Calculated properties

1. ordered Ta₁.₅Nb₀.₅Ru in Cmmm: r2SCAN meta-GGA energy of formation -0.36 eV/atom
2. HfTi₂N in P6₃/mmc: r2SCAN meta-GGA energy of formation -1.00 eV/atom